Computed values

LAK on r2SCAN geometries predicts that an In atom (bonded to 5 O at 2.09 to 2.13 Å) in a-InGaZnO4 (cooling rate 270 K/ps) (quenched, defect-free, sample ID 7) (remark: such values missed their lab check, which had only other elements; a learned potential made the glass) has a ¹¹⁵In quadrupole coupling C_Q (eQV_zz/h) of 244 MHz.
r2SCAN on HSE06 geometries predicts that Al on Si's site next to F on O's site in alpha-quartz SiO2 (P3221) (charge -1, spin 1/2, about C1 symmetry, nucleus: Al with 3 O at 1.71 to 1.73 Å and 1 F at 1.76 Å, part of the defect, 2.97 Å from the atom with the most spin) (remark: this charge is never the stable one; the isotropic part lacks core polarization) has an isotropic ²⁷Al HFCC of 5.90 MHz and a ²⁷Al anisotropic hyperfine constant b (A∥ = a + 2b) of 2.31 MHz.
r2SCAN+rVV10 gives the reaction Ru(tmm)(CO)3 → C7H5O3Ru* + H* (by C-H scission; Ru(tmm)(CO)3 = tricarbonyl(trimethylenemethane)ruthenium) at a full inhibitor layer of (dimethylamino)trimethylsilane (bound by SiMe3(NMe2) → SiC5H14N* + ½ H2; 1.9 per nm²) on bare Ru(0001) (1.57 nm² cell) (remark: the inhibitors move aside, over an unknown barrier) a r‡(C–H) for the reacting atoms of 1.51 angstrom, a r‡(H–Ru) for the reacting atoms of 1.64 angstrom and a r‡(C–Ru) for the reacting atoms of 2.09 angstrom.